Calculated properties

formula  system  functional  remark  Bader charge of Hf (ground state) [e]  Bader charge of Hf (with the core hole, counting its charge) [e]  range of the initial-state Hf 4f7/2 shifts over the like atoms (highest less lowest) [eV]
hydroxylated m-HfO<sub>2</sub>(-111) with terminal and bridging OH coverages of 2.3 and 2.3 nm⁻²  surface Hf atom (bonded to 6 O, and to Cl of the adsorbate; 1.9 Å below the adsorbate-free surface's top heavy atom; one of 2 alike) beside intact adsorbed TiCl4, coverage 0.76 per nm²  r2SCAN on r2SCAN+rVV10 geometries  a bond of the surface opens  2.63  2.77  0.24